DFT results

HfZrSn2Se8 in P-1
functional: PET-OMat-S (machine-learned potential)
remark: doubtful: it includes the strain energy of another functional's geometry
energy of mixing from ZrSnSe4 and HfSnSe4 in the C2/m structure: -0.009 meV/atom